First-principles data

optB88-vdW predicts that a sheet of W2Mo2S5Se3 (+2.4% uniaxial strain in its plane, at right angles to a shortest lattice vector) has a mean electron effective mass of 0.43 m_e.
r²SCAN predicts that MgCdZnO3 [P3m1] (remark: without LO-TO splitting) has a highest zone-center phonon frequency of 604 cm-1.
PBE+U gives HgMnGaF6 [P321] a lattice constant a of 9.519 Å and a lattice constant c of 5.115 Å.
GGA-PBE gives ZnAg3 [Cmmm] a density of states within about 0.2 eV of the Fermi level of 0.230 states/eV per atom and a mean Fermi velocity of 11.43 10⁵ m/s.
SevenNet-0 (machine-learned potential) gives GeSi5 [I-4m2] (-0.75% biaxial strain in the (001) plane) (remark: without LO-TO splitting) a highest zone-center phonon frequency of 404 cm-1.
GGA-PBE gives RuCo6Ni [Pm] a net magnetic moment of 1.26 μB/atom.
vdW-DF gives Sr2ZrTiO6 [I4/m] a volume of 13.6 Å³/atom.
GGA-PBEsol gives Cs2AgInCl6 (cesium silver indium chloride) [Fm-3m] (in the unit cell of Cs2AgInBr6) a computed smallest direct gap of 1.089 eV.